| formula | symmetry | system | functional | remark | result |
|---|---|---|---|---|---|
| WS₂ | - | primary W recoil, 2H, bonded to 6 S, 150-atom periodic cell, 0 K, lattice optimised with r2SCAN+rVV10, PKA direction about 3° off a bond, pointed at that neighbour, 3° from the closest bond, 130° off the c axis, path 0.1 Å from the S atom lying 2.4 Å ahead | r²SCAN molecular dynamics | not checked against measurements | excess energy of the relaxed damaged cell over the undamaged cell following a recoil of 27.1 eV 14.67 eV; excess energy of the relaxed damaged cell over the undamaged cell following a recoil of 29.7 eV 14.84 eV |
| AlF₃ | - | primary F recoil, 176-atom α-AlF₃ supercell at 0 K, knock-on atom bonded to 2 Al, direction [-0.74 -0.26 1 0.58], angle to nearest bond 97°, miss distance 0.1 Å at the F atom 2.9 Å ahead, single MD run after a 24.8 eV kick | RPBE on r²SCAN geometries | not checked against measurements | excess energy of the relaxed damaged cell over the undamaged cell 5.60 eV |
| ordered In₀.₅Ga₀.₅As | - | primary Ga recoil, CuAu-type ordered zincblende, As_4 first-neighbour shell, 144 atoms, T = 0 K, direction about 3° from [100] and 51° to the closest bond, passing 1.9 Å from the As atom 4.5 Å ahead | r²SCAN molecular dynamics | not checked against measurements | excess energy of the relaxed damaged cell over the undamaged cell following a recoil of 17.2 eV 4.74 eV |
| hexagonal AlN | P6₃mc | primary Al recoil, wurtzite, knock-on atom bonded to 4 N, 192-atom cell, 0 K, recoil along [-0.52 1 -0.48 0.13] (41° from a bond direction), path passing 0.4 Å from the Al atom 3.1 Å ahead | r²SCAN molecular dynamics | not checked against measurements | excess energy of the relaxed damaged cell over the undamaged cell following a recoil of 61.6 eV 11.65 eV |
| AlAs | F-43m | recoiling Al atom, bonded to 4 As, 144-atom cell at 0 K, kicked along [-1 0.15 0.55], 46° from pointing at a bonded neighbour, on a line that passes 1.1 Å from the As atom 4.6 Å ahead | r²SCAN molecular dynamics | not checked against measurements | excess energy of the relaxed damaged cell over the undamaged cell following a recoil of 29.7 eV 11.86 eV |
| Sb₂Te₃ | - | primary Te recoil, quintuple-layer tetradymite, 6 bonded Sb, 140 atoms at 0 K with the r2SCAN+rVV10 lattice, PKA direction roughly 3° from [101̄0], 36° from pointing at a bonded neighbour, its line passing 1.9 Å from the Sb atom 2.6 Å ahead, a single 10.9 eV recoil event | PBEsol on r²SCAN geometries | not checked against measurements | excess energy of the relaxed damaged cell over the undamaged cell 1.00 eV |
| GaSb | F-43m | recoiling Ga atom, bonded to 4 Sb, 144-atom cell at 0 K, kicked about 3° off [-1-1-1], 68° from pointing at a bonded neighbour, on a line that passes 2.3 Å from the Sb atom 4.5 Å ahead | r²SCAN molecular dynamics | not checked against measurements | excess energy of the relaxed damaged cell over the undamaged cell following a recoil of 6.31 eV 4.08 eV; excess energy of the relaxed damaged cell over the undamaged cell following a recoil of 6.91 eV 4.07 eV |